DFT results

With rVV10, we obtain for Sb_Ti in TiZrSe₄ (P2/m, monoclinic) (1 in 4) a substitution energy of 2.92 eV. With HSE06, we obtain for P_As in PdYAs (P4/nmm, tetragonal) (1 in 8) a substitution energy of -0.01 eV. Calculations on Pb_Al in AlGa₅Sb₆ (Pmm2, orthorhombic) (1 in 4) with PET-MAD-S 1.6+D3(BJ) (machine-learned potential) yield a substitution energy of 1.06 eV. With PBEsol, we obtain for Bi_Ba in tetragonal barium tungstate (1 in 4) a substitution energy of 6.75 eV. With BEEF-vdW, we obtain for Ta_Pd in In₃Pd₂ (P3̄m1, trigonal) (1 in 12) (remark: doubtful: it includes the strain energy of another functional's geometry) a substitution energy of 2.73 eV. With N12, we obtain for Mo_Ta in FeTaAs (Pnma, orthorhombic) (1 in 8) (remark: doubtful: it includes the strain energy of another functional's geometry) a substitution energy of 0.72 eV. Calculations on Cu substituting for Ga in Sc3NiGa2Al3 (P31m) (1 in 6) with r2SCAN yield a substitution energy of 0.82 eV. With r2SCAN+rVV10+SOC, we obtain for Si_Ge in ZrNi₂Ge₂ (I4/mmm, tetragonal) (1 in 10) (remark: doubtful: it includes the strain energy of another functional's geometry) a substitution energy of -0.66 eV. Calculations on Sn_Si (3-fold site) in NiRhScSi₃ (C2/m, monoclinic) (1 in 24) with r2SCAN+rVV10 yield a substitution energy of 0.87 eV. With PBEsol, we obtain for Bi substituting for S in orthorhombic AgCNS (Pnnm) (1 in 8) a substitution energy of 1.95 eV. Calculations on Ga_Ti in alpha-titanium (1 in 36) with PBEsol yield a substitution energy of -1.15 eV. Calculations on Ca_In in monoclinic indium germanate (1 in 6) with MACE-MPA-0+D3(BJ) (machine-learned potential) yield a substitution energy of -2.53 eV. With BEEF-vdW, we obtain for Al_Ga (site 5 of 8) in Ga₈P₂As₅Sb (Pm, monoclinic) (1 in 16) (remark: doubtful: it includes the strain energy of another functional's geometry) a substitution energy of -0.28 eV. Calculations on Hf substituting for Nb in NbS (P3m1) (1 in 18) with r2SCAN+SOC (remark: doubtful: it includes the strain energy of another functional's geometry) yield a substitution energy of -1.08 eV. With PBEsol, we obtain for Ca_Nb in L10 IrNb (1 in 16) (remark: doubtful) a substitution energy of 2.01 eV. Calculations on Pb_Ba in ZrSc₂BaO₆ (Pmn2₁, orthorhombic) (1 in 4) with SCAN+rVV10 (remark: doubtful: it includes the strain energy of another functional's geometry) yield a substitution energy of 4.21 eV. Calculations on Zn_Cu in stannite copper cadmium germanium selenide (I4̄2m, tetragonal) (1 in 8) with r2SCAN+SOC (remark: doubtful: it includes the strain energy of another functional's geometry) yield a substitution energy of -0.09 eV. With PET-OMAD-S (machine-learned potential), we obtain for Ag substituting for Pb (site 1 of 3) in MgPb3Sn2S6 (P3m1) (1 in 9) a substitution energy of 0.88 eV. With HSE06, we obtain for Y_Gd in AgGdSi (P6̄2m, hexagonal) (1 in 9) a substitution energy of -0.23 eV. With PET-OMat-S (machine-learned potential), we obtain for Al_Ti (site 1 of 2) in Ti₄HfSe₈Te₂ (P3̄m1, trigonal) (1 in 12) (remark: doubtful: it includes the strain energy of another functional's geometry) a substitution energy of 1.71 eV. Calculations on Ru_Sn in cubic barium stannate (Pm3̄m, cubic) (1 in 8) with HSE06 (remark: doubtful: it includes the strain energy of another functional's geometry) yield a substitution energy of 2.34 eV. Calculations on Sn_V in W₂VB₂ (P4/mbm, tetragonal) (1 in 6) with optB88-vdW (remark: doubtful: it includes the strain energy of another functional's geometry) yield a substitution energy of 4.39 eV. With LDA, we obtain for Se substituting for O in ScCuOS (R-3m) (1 in 8) (remark: doubtful: it includes the strain energy of another functional's geometry) a substitution energy of 5.81 eV. Calculations on O substituting for N (site 1 of 4) in Sc7AlN8 (Pmmm) (1 in 16) with HSE06 yield a substitution energy of -2.81 eV.